Calculated properties

Q: What does DFT (r2SCAN) give for CaAlSi [P63/mmc]?
A: The volume is 22 Å³ per atom.

Q: What does HSE06+D3 give for trigonal Pb₂Cu₂Ge₃O₉ [P3, no. 143]?
A: The calculated energy band gap is 2.3 eV.

Q: What does RPBE give for the tetragonal Ni₃OsP₂ (110) surface [P4̄m2, no. 115]?
A: The RPBE adsorption energy of N is -0.58 eV.

Q: What does band alignment in G0W0 (on r2SCAN's bands) give for a (001) slab of tetragonal lithium oxychloride (Li₃OCl) [P4/nmm, no. 129]?
A: The G₀W₀ ionisation potential (IP) is 10.22 eV and the G0W0 electron affinity of the most stable surface is 2.42 eV.